Simulation summary

DFT-LDA predicts that Bi4S3SeTe2 (R3m) has an electron band mass of 0.29 mₑ.
DFT (PBEsol) predicts that Mg3HgZn2S2Se4 (P1) has an electron band mass of 0.14 mₑ.